According to PBEsol on r2SCAN geometries, Rh migration by the interstitial mechanism in Ti [P63/mmc] (remark: the same calculation in r2SCAN missed its lab check) has a highest saddle-point energy relative to the substitutional solute of 1.78 eV.